compound; space group; system; theory; remark; surface energy γ [J m⁻²]
Ca3Ir4Ge4; I-43m; (310)-oriented surface; r2SCAN+rVV10; -; 1.55
SrNiSn2; Cmcm; (021) surface, no spin; GGA-PBE; -; 0.81
CaC6; P6_3/mmc; (0001)-oriented surface; r2SCAN+rVV10; -; 0.56
ScCuGe; P-62m; (11-21)-oriented surface; r²SCAN; -; 1.48
K3Ir4Ge4; I-43m; (321)-oriented surface; r2SCAN+rVV10; -; 1.02
CsCl-type nickel beryllide; -; (100)-oriented surface, non-spin-polarized; r²SCAN; -; 2.80
barium aluminum tantalate; Fm-3m; (110)-oriented surface; r²SCAN; -; 1.27
LaHTe; P6_3/mmc; (10-11)-oriented surface; r2SCAN+rVV10; -; 0.90
KPt2Si; P-3m1; (0001)-oriented surface; r²SCAN; -; 0.37
TbNi12B6; R-3m; (11-20) surface, no spin; r²SCAN; -; 2.42
LiMgPtSb; F-43m; (100) surface; r2SCAN+rVV10; -; 0.73
CaYPt2; Fm-3m; (331)-oriented surface; r²SCAN; -; 1.07
CuFeS2; I-42d; (103) surface; r2SCAN+rVV10; may be polar; 0.96
NbPt2; Immm; (001)-oriented surface; GGA-PBE; -; 2.16
LaRhSb; F-43m; (210)-oriented surface; r²SCAN; -; 0.79
ZrMo3; Pm-3n; (110)-oriented surface; r²SCAN; -; 1.91